r²SCAN+rVV10 gives the reaction SiMe3(NMe2) → C5H14NSi* + H* (by C-H scission, on the surface's metal atoms; SiMe3(NMe2) = (dimethylamino)trimethylsilane) on bare TiN(100) surface (1.16 nm² cell) (remark: this method missed its lab check on barriers) an E_a from the adsorbed state of 1.55 eV and a saddle-point energy relative to the isolated reactants of 0.33 eV.
scalar-relativistic PBE0 predicts that an isolated pair of neutral Cl and Tl atoms (lowest electronic state found, relative to the separate atoms) (remark: not checked against measurements; lacks spin-orbit coupling, which matters here) has an interatomic potential energy U(r) at r = 1 Å of 156.8 eV, an interatomic potential energy U(r) at r = 1.1 Å of 102.3 eV, an interatomic potential energy U(r) at r = 1.2 Å of 67.41 eV, an interatomic potential energy U(r) at r = 1.3 Å of 44.26 eV, an interatomic potential energy U(r) at r = 1.4 Å of 28.53 eV and an interatomic potential energy U(r) at r = 1.5 Å of 17.74 eV.
HSE06 on r²SCAN geometries gives a Zn atom (bonded to 4 O at 1.94 to 2.07 Å) in a-InZnO (In:Zn = 1:3) (defect-free, quenched sample 3) (remark: such values missed their lab check; a learned potential made the glass; the sign means little, as η is near 1) a zinc-67 quadrupolar coupling C_Q of -22.1 MHz.
transition-state theory with Eckart tunneling on PBE0-D3(BJ)//ωB97X-D3(BJ) predicts that the vapor-phase conversion of SiH(CH3)3 and Zn(C2H5)2 into Si(CH2CH3)(CH3)3 and ZnH(C2H5) by exchange of ligands (remark: not checked against measurements) has a decadic logarithm of the reaction rate constant in cm³ per molecule per second at 100 °C in the high-pressure limit of -34.6, a decadic logarithm of the reaction rate constant in cm³ per molecule per second at 200 °C in the high-pressure limit of -30.6, a decadic logarithm of the reaction rate constant in cm³ per molecule per second at 300 °C in the high-pressure limit of -27.9 and a decadic logarithm of the reaction rate constant in cm³ per molecule per second at 400 °C in the high-pressure limit of -26.0.
GGA-PBEsol gives a Ga-on-Al substitution in B2 AlNi (remark: not checked against measurements) an elastic dipole P, with P_ij = P δ_ij (positive for expansion of the host) of 0.2 eV.
optB88-vdW//rev-vdW-DF2 predicts that adsorbed Al(CH3)3Cl on Rh(111) (remark: the same calculation in rev-vdW-DF2 missed its lab check; a pose with a barely broken bond is lower; some starts fell apart, so it may be short-lived) has a formation energy relative to Al(s), CH4(g), HCl(g) and H2(g) of -0.52 eV.
HSE06 ΔSCF on r²SCAN+rVV10 geometries predicts that a C atom (bonded to H and 3 C; one of 3 alike) of intact adsorbed Al(iBu)3 on (101) face of alpha-cristobalite SiO2 carrying 4.9 hydroxyls per square nanometre as single silanols (coverage 0.61 per nm²) (remark: not checked against measurements) has a core-level C 1s binding-energy shift (relative to C bonded to H and 3 C in gaseous Al(iBu)3) of -0.57 eV.
detailed balance with unit sticking on rev-vdW-DF2 gives CH3CHO on Co/Si-terminated CoSi2(110) (remark: this method missed its lab check on binding energies) a log10(k_des/s⁻¹) at 200 °C of 0.4, a log10(k_des/s⁻¹) at 300 °C of 3.4 and a log10(k_des/s⁻¹) at 400 °C of 5.5.
ωB97M-V without VV10//ωB97X-D3(BJ) gives gaseous SnMeCl (name: chloro(methyl)tin) (remark: not checked against measurements) an orientationally averaged static electronic polarizability of 10.7 Å³.
r²SCAN predicts that W substituting for Sc at the Σ5 (310)[001] symmetric tilt grain boundary in L1_2-Al3Sc (substituting for Sc 3.7 Å from the boundary plane, one solute atom per 1.06 nm²) (remark: not checked against measurements) has an E_seg vs. substitutional solute in bulk Al3Sc (E_seg < 0: segregation favored) of -0.78 eV.
r²SCAN with half a core hole gives an O atom (neighbours Ga at 1.86 Å (which has 4 O), Ga at 1.89 Å (5 O), Ga at 2.09 Å (5 O)) in a-Ga2O3 (defect-free, quenched sample 3, 1 eV broadening, energy scale calibrated to ZnO's measured peak) (remark: such values missed their lab check; a learned potential made the glass) a rising-edge energy at 0.25 Mb in the O K-edge absorption spectrum of 532.69 eV, an O K-edge absorption centroid position in the 528–548 eV window of 538.98 eV, an oxygen K-edge absorption peak energy (1st of 2 peaks) of 534.5 eV and an energy of the 2nd of 2 maxima in the oxygen K-edge X-ray absorption spectrum of 538.0 eV.
LAK with a full core hole on r²SCAN geometries predicts that an O atom (neighbours Ga at 1.81 Å (which has 4 O), Ga at 1.85 Å (4 O), Zn at 2.08 Å (4 O)) in a-InGaZnO4 (defect-free, quenched sample 5, 1 eV broadening, energy scale calibrated to ZnO's measured peak) (remark: not checked against measurements; a learned potential made the glass) has a height of the only peak in the O K-edge absorption cross-section of 1.34 Mb.
ωB97M-V//ωB97X-D3(BJ) predicts that the gas-phase dissociation NiF(dmamp)⁺ → NiF + dmamp⁺ (rearranged) (dmamp: 1-dimethylamino-2-methyl-2-propoxo) (remark: not checked against measurements) has a dissociation energy (T = 0 K) of 0.81 eV.
LC-ωPBE-D3(BJ)/SMD//B3LYP-D4 predicts that the aqueous-phase Si-Si bond-breaking reaction of HF2⁻ with Si(OSiH3)(SiH3)2-SiH3 (a model compound for silicon underneath its native oxide layer) (3 further explicit waters, etchant at 1 mol/L, an alternative to the lowest path found, direct path with no adduct) (remark: this method missed its lab check) has an activation free energy at 25 °C (largest rise from the reactants or any earlier minimum) of 124.2 kJ/mol.
ωB97M-V//ωB97X-D3(BJ) gives the gas-phase electron-impact dissociative ionization ZrF3 + e⁻ → F⁺ + ZrF2 + 2e⁻ (remark: not checked against measurements; a ground state's spin is unsure) a 0 K thermochemical threshold energy of 24.37 eV.
r²SCAN+rVV10 gives a free-standing (111) slab of monoclinic (P21/c) Hf0.5Zr0.5O2 with 5 cation layers (Hf and Zr in alternate planes, with 4 × (O replaced by 2 F) on each face per 49 Å² cell) (remark: not checked against measurements) an average bond length in cation layer 1 from the surface with the higher vacuum level of 2.094 Å, an average bond length in cation layer 2 from the surface with the higher vacuum level of 2.135 Å, an average bond length in cation layer 3 from the surface with the higher vacuum level of 2.135 Å, an average bond length in cation layer 4 from the surface with the higher vacuum level of 2.136 Å and an average bond length in cation layer 5 from the surface with the higher vacuum level of 2.086 Å.